We ran r²SCAN+rVV10 on a (101) slab of tetragonal Mg8MoSn7Sb16 in P-4, tetragonal (remark: may be polar) and found that its surface formation energy is 0.62 J/m2.

We ran r2SCAN on a (110) slab of monoclinic Ti2Ta2O9 in C2/c, monoclinic and found that its surface formation energy is 1.04 J/m2.

We ran r2SCAN on the (10-1) surface of Cs2KYH6 in P21 and found that its surface formation energy is 0.24 J/m2.

We ran r²SCAN+rVV10 on the (110) surface of La12W4O25Cl10 in P1 and found that its surface formation energy is 0.77 J/m2.

When a (001) slab of tetragonal Ba4Sb2Te in I-42d, tetragonal is calculated with r2SCAN (remark: may be polar), the surface formation energy is 0.55 J/m2.

When a (10-10) slab of hexagonal Ti6AlGe in P-6m2, hexagonal is calculated with r2SCAN, the surface formation energy is 2.02 J/m2.

When a (01-18) slab of tuite (tricalcium phosphate) is calculated with r2SCAN, the surface formation energy is 0.87 J/m2.

We ran r2SCAN on a (010) slab of monoclinic Cu2CdSiTeSe3 in Cm, monoclinic and found that its surface formation energy is 0.49 J/m2.

When a (0001) slab of trigonal Ra2As in P-3m1, trigonal is calculated with r²SCAN+rVV10, the surface formation energy is 0.23 J/m2.

When a (011) slab of triclinic Bi12AuTa3O28 in P1, triclinic is calculated with r2SCAN (remark: may be polar), the surface formation energy is 0.68 J/m2.

We ran r2SCAN on a (0001) slab of O3-lithium cobalt oxide (no spin) and found that its surface formation energy is 1.24 J/m2.

We ran r2SCAN on a (130) slab of orthorhombic GaZr6N4 in Cmcm, orthorhombic and found that its surface formation energy is 1.59 J/m2.

When a (001) slab of tetragonal TlCu4S3 in P4/mmm, tetragonal is calculated with r2SCAN, the surface formation energy is 0.21 J/m2.

When the (11-20) surface of Al(PO3NH3)(SO4) in P3 is calculated with r²SCAN+rVV10, the surface formation energy is 0.85 J/m2.

We ran r2SCAN on a (111) slab of tetragonal Mg3BeGa8Te16 in P-4, tetragonal and found that its surface formation energy is 0.37 J/m2.

When a (130) slab of orthorhombic ZrFe4Si2 in Pnnm, orthorhombic is calculated with r2SCAN, the surface formation energy is 2.16 J/m2.

We ran r2SCAN on a (110) slab of tetragonal ordered K0.5Na0.5LaVO4 in P4mm, tetragonal and found that its surface formation energy is 0.89 J/m2.

We ran r2SCAN on a (114) slab of tetragonal CaNd2Os3Si9 in I4mm, tetragonal and found that its surface formation energy is 1.51 J/m2.

When the (0001) surface of ZnWN2 in P63mc is calculated with r2SCAN, the surface formation energy is 1.99 J/m2.

When a (201) slab of tetragonal Li4(C2)(CN2) in P4/mmm, tetragonal is calculated with r2SCAN (remark: perhaps lowered by a distortion), the surface formation energy is 0.35 J/m2.

We ran r2SCAN on the (113) surface of Ti3W3Be4Si2 in Amm2 and found that its surface formation energy is 3.05 J/m2.

We ran r2SCAN on a (20-1) slab of monoclinic Pt2Sc2O7 in C2/c, monoclinic (remark: may be polar) and found that its surface formation energy is 1.45 J/m2.

When a (001) slab of triclinic IrTa7Nb7ReO40 in P1, triclinic is calculated with r2SCAN, the surface formation energy is 0.86 J/m2.

We ran r2SCAN on a (100) slab of monoclinic BaPbO2 in P21/c, monoclinic and found that its surface formation energy is 0.10 J/m2.

We ran r2SCAN on a (110) slab of orthorhombic Al2GeSe in Pna21, orthorhombic and found that its surface formation energy is 0.62 J/m2.

When a (010) slab of triclinic Cs4Bi2O5 in P-1, triclinic is calculated with r²SCAN+rVV10, the surface formation energy is 0.30 J/m2.

When a (-112) slab of triclinic Hf3Ti3C2N3 in P1, triclinic is calculated with r2SCAN, the surface formation energy is 1.84 J/m2.

When a (0001) slab of trigonal Zr9GeTe15 in P3m1, trigonal is calculated with r2SCAN, the surface formation energy is 0.06 J/m2.

We ran r²SCAN+rVV10 on a (100) slab of tetragonal Be2GeTe4 in I-4, tetragonal and found that its surface formation energy is 0.49 J/m2.

When the (001) surface of ScFe2Co4Pt9 in P4/mmm is calculated with r2SCAN, the surface formation energy is 2.00 J/m2.

We ran r²SCAN+rVV10 on a (001) slab of tetragonal PbICl (lead chloride iodide) in P4/nmm, tetragonal and found that its surface formation energy is 0.24 J/m2.

We ran r²SCAN+U+rVV10 on a (20-1) slab of monoclinic Cu2O (cuprous oxide) in C2/m, monoclinic and found that its surface formation energy is 0.83 J/m2.